OFR2 predicts that AgAs₂Sc [P4/nmm, tetragonal] (remark: doubtful: it includes the strain energy of another functional's geometry) has a ΔEf of -0.66 eV/atom. GGA-PBEsol gives neutral antisite selenium on the lead sublattice (next to 2 S and 4 Se) in MgPb₅S₂Se₄ [P1̄, triclinic] (periodic cell with 36 atoms) an avg. 1NN radial relaxation around the defect (+ outward, − inward) of -0.005 Å and a largest displacement magnitude among host-lattice atoms of 0.318 Å. GGA-PBEsol predicts that Al₂K₂SSe₃ [P1, triclinic] has a cell volume per atom of 28.5 Å³ per atom. r²SCAN predicts that a boron dopant on a gallium site (site 1 of 3) in Ga₃In₃N₈Sc₂ [P3m1, trigonal] (1 out of 12) (remark: doubtful: the result may have an error that comes from the set-up or the analysis) has an avg. dopant–NN distance (4 neighbors) of 1.845 Å. HSE gives BiIn [P6̄m2, hexagonal] (remark: doubtful: it includes the strain energy of another functional's geometry) a ΔEf of 0.08 eV/atom. HSE predicts that AgGeInO₄ (100) [I4̄, tetragonal] (d_slab = 10.8 Å) has a calculated band-gap energy of 2.27 eV. HSE predicts that Au₂CuSn₃ (100) [C2/m, monoclinic] (d_slab = 6.5 Å) has a DOS within ~0.2 eV of EF of 0.371 states/eV per atom. r2SCAN+D3(BJ) predicts that a niobium dopant on a vanadium site in 1T-Se₂V (1 out of 9) has a DOS within ~0.4 eV of EF of 0.498 states/eV per atom, a spin polarization around the Fermi energy of 73.62 %, a total magnetization of the cell of 9.531 μ_B and a largest local magnetic moment (spin contribution) of 1.397 μ_B. HSE predicts that Hf₂MgPt₄Zn (101̄0) [R3̄m, rhombohedral] (d_slab = 3.9 Å) has a calculated band-gap energy of 0.00 eV. r2SCAN+SOC predicts that a zinc dopant on a gold site in AuLaSi₃Y [Fmmm, orthorhombic] (1 out of 4) has a DOS within ~0.4 eV of EF of 0.330 states/eV per atom. HSE predicts that a tin dopant on an indium site in AlAsIn₂N₂ [Imm2, orthorhombic] (1 out of 10) has a DOS within ~0.4 eV of EF of 0.094 states/eV per atom. GGA-PBEsol predicts that AsAu₂Ca₂Sb (112̄0) [P3m1, trigonal] (d_slab = 4.5 Å) has a VBM depth below vacuum of 3.78 eV.